Computed values

Within MACE-MPA-0 (machine-learned potential), Zn2AlBiO6 in R3 is found to have an elastic stiffness coefficient c44 of 65.25 GPa, a ν_VRH of 0.318, a polycrystalline longitudinal sound velocity of 6.260 km/s, a transverse wave speed c_T in a polycrystalline solid of 3.233 km/s and a θ_D^el of 482.2 K.

An ultrathin sheet of ZrSn3Se8 was studied in LDA, where its electronic density of states near the Fermi level (within about 0.2 eV) equals 0.129 states/eV per atom.

TaNbN2 in Imm2 (-1% biaxial strain in the (001) plane) was studied in vdW-DF2, where its reciprocal of the direction-averaged inverse hole effective mass equals 0.181 m_e, its strain-induced change in total energy equals 5.213 meV per atom and its mean biaxial stress (tension positive) equals -7.343 GPa.

In3BAs4 in R-3m (external pressure of 6 GPa) was studied in PBEsol, where its volume equals 18.6 Å^3/atom.

Hf4Fe4Cu2Rh2AlIn3 in Fmm2 was studied in PBEsol, where its electronic density of states near the Fermi level (within about 0.4 eV) equals 0.639 states/eV per atom and its maximum site-projected spin moment equals 1.093 Bohr magnetons.

Within PBEsol+SOC, URhIn in P-62m ((0001)-plane biaxial strain: +1.5%) is found to have an electronic density of states near the Fermi level (within about 0.2 eV) of 1.896 states/eV per atom, a maximum site-projected spin moment of 1.418 Bohr magnetons and a maximum absolute local orbital moment of 2.004 Bohr magnetons.

Nb6Cr5Ni in Immm (-3.6% uniaxial strain along [001], other dimensions held) was studied in r2SCAN, where its electronic density of states near the Fermi level (within about 0.4 eV) equals 0.869 states/eV per atom, its strain-induced change in total energy equals 18.57 meV per atom and its σ_uniaxial (tensile > 0) equals -11.89 GPa.

Cu7In in Fm-3m was studied in r2SCAN, where its electronic density of states near the Fermi level (within about 0.2 eV) equals 0.229 states/eV per atom.

Within MACE-MPA-0 (machine-learned potential), Nb3VC3 in R3m is found to have an elastic stiffness coefficient c11 of 455.6 GPa, an elastic stiffness coefficient c12 of 176.4 GPa, an elastic stiffness coefficient c13 of 173.3 GPa, an elastic stiffness coefficient c33 of 299.9 GPa and an elastic stiffness coefficient c44 of -1.46 GPa.

La3YSc2O6 in C2/m (uniaxially strained by +0.5% along [001]) was studied in r2SCAN, where its computed band gap E_g equals 0.00 eV.

Within BLYP+D3, InGaAl4Se6 in Cm (+2.25% shear strain between [010] and [001]) is found to have an electron effective mass m* of 0.32 m_e.

Ca2Ti2SnO8 in C2/m (+1.5% uniaxial strain along [001]) was studied in MACE-MPA-0+D3(BJ) (machine-learned potential), where its volume equals 13.1 Å^3/atom.